DFT results

1. non-crystalline In–Ga–Zn oxide with [In]:[Ga]:[Zn] = 2:1:1, In atom (bonded to 6 O; 3.50 Å from the defect) at interstitial H (charge +1; as a hydroxyl; nearest metals Zn at 2.3 Å, In at 2.6 Å, In at 2.7 Å, In at 2.9 Å and In at 2.9 Å): r²SCAN (remark: such values missed their lab check, which had only other elements; a learned potential made the glass) quadrupole coupling C_Q of ¹¹⁵In 271 MHz, field-gradient asymmetry η 0.65
2. amorphous InGaZnO4 of low density (5.53 g/cm³), In atom (bonded to 5 O; to 6 O without the defect; 2.42 Å from the defect) at an O vacancy (charge +2; the missing O was bonded to 3 In and 1 Ga; nearest metals Ga at 2.1 Å, In at 2.4 Å, In at 2.4 Å, In at 2.6 Å and In at 3.1 Å): HSE06 on r2SCAN geometries (remark: such values missed their lab check, which had only other elements; a learned potential made the glass) quadrupole coupling C_Q of ¹¹⁵In 201 MHz
3. a-In-Zn-O (cation ratio In:Zn = 1:1), In atom (bonded to 5 O; 3.98 Å from the defect) at interstitial H (charge -1; as H on metal; nearest metals In at 1.8 Å, Zn at 2.3 Å, Zn at 2.7 Å, Zn at 2.9 Å and Zn at 3.0 Å): r²SCAN (remark: such values missed their lab check, which had only other elements; a learned potential made the glass; usually not the lowest form at this charge; includes a lasting rearrangement of the glass) quadrupole coupling C_Q of ¹¹⁵In 202 MHz, field-gradient asymmetry η 0.75
4. non-crystalline In–Ga–Zn oxide with [In]:[Ga]:[Zn] = 5:1:3, In atom (bonded to 6 O; 3.84 Å from the defect) at an O vacancy holding one H (charge +1; as H on metal; the missing O was bonded to 3 In and 1 Zn; nearest metals In at 2.0 Å, In at 2.4 Å, In at 2.5 Å, Zn at 2.9 Å and In at 3.4 Å): LAK on r2SCAN geometries (remark: such values missed their lab check, which had only other elements; a learned potential made the glass; the structure isn't a minimum in HSE06) quadrupole coupling C_Q of ¹¹⁵In -100 MHz
5. amorphous In2O3 (a-In2O3), In atom (bonded to 5 O; 2.58 Å from the defect) at an O vacancy holding two H (charge +2; as one H on metal and a hydroxyl; the missing O was bonded to 4 In; nearest metals In at 2.1 Å, In at 2.5 Å, In at 2.8 Å, In at 2.9 Å and In at 3.5 Å): HSE06 on r2SCAN geometries (remark: such values missed their lab check, which had only other elements; a learned potential made the glass) quadrupole coupling C_Q of ¹¹⁵In 372 MHz
6. a-In-Ga-O (cation ratio In:Ga = 3:1), In atom (bonded to 5 O; 3.50 Å from the defect) at an O vacancy holding one H (charge +1; as H on metal; the missing O was bonded to 1 In and 2 Ga; nearest metals Ga at 2.1 Å, In at 2.3 Å, Ga at 2.7 Å, Ga at 3.3 Å and In at 3.5 Å): HSE06 on r2SCAN geometries (remark: such values missed their lab check, which had only other elements; a learned potential made the glass) quadrupole coupling C_Q of ¹¹⁵In -206 MHz
7. non-crystalline In–Ga–Zn oxide with [In]:[Ga]:[Zn] = 4:2:3, In atom (bonded to 6 O at 2.09 to 2.26 Å), melt-quench model no. 1, without defects: LAK on r2SCAN geometries (remark: such values missed their lab check, which had only other elements; a learned potential made the glass) quadrupole coupling C_Q of ¹¹⁵In -65 MHz
8. non-crystalline In–Ga–Zn oxide with [In]:[Ga]:[Zn] = 4:1:1, In atom (bonded to 5 O at 2.07 to 2.26 Å), melt-quench model no. 4, without defects: LAK on r2SCAN geometries (remark: such values missed their lab check, which had only other elements; a learned potential made the glass) quadrupole coupling C_Q of ¹¹⁵In -192 MHz
9. amorphous In-Ga-Zn oxide (In:Ga:Zn = 5:1:6), In atom (bonded to 5 O; to 6 O without the defect; 3.51 Å from the defect) at an O vacancy holding two H (charge 0; as two H on metals; the missing O was bonded to 1 In, 1 Ga and 1 Zn; nearest metals Zn at 1.9 Å, Ga at 1.9 Å, In at 2.3 Å, Zn at 3.4 Å and Zn at 3.5 Å): HSE06 on r2SCAN geometries (remark: such values missed their lab check, which had only other elements; a learned potential made the glass; the sign means little, as η is near 1) quadrupole coupling C_Q of ¹¹⁵In 215 MHz
10. non-crystalline In–Ga–Zn oxide with [In]:[Ga]:[Zn] = 10:1:1, In atom (neighbours O at 2.10, 2.11, 2.15, 2.27 and 2.34 Å; H at 1.89 Å; nearest metal Zn at 2.93 Å; 1.89 Å from the defect) at interstitial H (charge -1; as H on metal; nearest metals In at 1.9 Å, In at 1.9 Å, In at 2.4 Å, Zn at 2.7 Å and In at 3.0 Å): LAK on r2SCAN geometries (remark: such values missed their lab check, which had only other elements; a learned potential made the glass; usually not the lowest form at this charge) quadrupole coupling C_Q of ¹¹⁵In 267 MHz, field-gradient asymmetry η 0.33
11. non-crystalline In–Ga–Zn oxide with [In]:[Ga]:[Zn] = 1:1:2, In atom (bonded to 5 O and 1 H; to 5 O without the defect; 2.14 Å from the defect) at an O vacancy holding one H (charge -1; as H on metal; the missing O was bonded to 1 In and 2 Zn; nearest metals Zn at 1.6 Å, Zn at 1.9 Å, In at 2.0 Å, Zn at 3.0 Å and Zn at 3.1 Å): r²SCAN (remark: such values missed their lab check, which had only other elements; a learned potential made the glass; it may ionize in a larger cell; metals trap two of the electrons, and in HSE06 such forms are almost never as stable as charge +1; the sign means little, as η is near 1) quadrupole coupling C_Q of ¹¹⁵In 252 MHz, field-gradient asymmetry η 0.92
12. non-crystalline In–Ga–Zn oxide with [In]:[Ga]:[Zn] = 2:1:3, In atom (bonded to 6 O at 2.10 to 2.30 Å), melt-quench model no. 1, without defects: r2SCAN with semicore states (remark: such values missed their lab check, which had only other elements; a learned potential made the glass) quadrupole coupling C_Q of ¹¹⁵In -229 MHz
13. a-In-Zn-O (cation ratio In:Zn = 5:1), In atom (bonded to 6 O; 3.50 Å from the defect) at interstitial H (charge -1; as H on metal; nearest metals Zn at 1.6 Å, In at 1.9 Å, In at 2.9 Å, Zn at 3.1 Å and In at 3.5 Å): HSE06 on r2SCAN geometries (remark: such values missed their lab check, which had only other elements; a learned potential made the glass; usually not the lowest form at this charge) quadrupole coupling C_Q of ¹¹⁵In 267 MHz
14. amorphous In-Ga-Zn oxide (In:Ga:Zn = 2:1:2), In atom (bonded to 5 O at 2.04 to 2.40 Å), defect-free, quenched sample 4: LAK on r2SCAN geometries (remark: such values missed their lab check, which had only other elements; a learned potential made the glass) quadrupole coupling C_Q of ¹¹⁵In 254 MHz
15. amorphous In-Zn oxide (In:Zn = 2:1), In atom (bonded to 6 O; 3.82 Å from the defect) at an O vacancy holding two H (charge 0; as two H on metals; the missing O was bonded to 2 In and 2 Zn; nearest metals In at 2.1 Å, Zn at 2.2 Å, Zn at 2.3 Å, In at 2.3 Å and Zn at 3.3 Å): r²SCAN (remark: such values missed their lab check, which had only other elements; a learned potential made the glass; the sign means little, as η is near 1) quadrupole coupling C_Q of ¹¹⁵In -196 MHz, field-gradient asymmetry η 0.99
16. a-In-Ga-O (cation ratio In:Ga = 1:1), In atom (bonded to 6 O; 3.35 Å from the defect) at interstitial H (charge -1; as H on metal; nearest metals In at 1.8 Å, Ga at 2.1 Å, In at 2.3 Å, Ga at 3.3 Å and In at 3.4 Å): HSE06 on r2SCAN geometries (remark: such values missed their lab check, which had only other elements; a learned potential made the glass; usually not the lowest form at this charge) quadrupole coupling C_Q of ¹¹⁵In -287 MHz
17. non-crystalline In–Ga–Zn oxide with [In]:[Ga]:[Zn] = 3:1:1, In atom (bonded to 5 O; 3.00 Å from the defect) at interstitial H (charge -1; as a hydroxyl; nearest metals In at 2.7 Å, In at 2.7 Å, In at 2.9 Å, In at 3.0 Å and Ga at 3.0 Å): HSE06 on r2SCAN geometries (remark: such values missed their lab check, which had only other elements; a learned potential made the glass; metals trap two of the electrons, and in HSE06 such forms are almost never as stable as charge +1) quadrupole coupling C_Q of ¹¹⁵In 175 MHz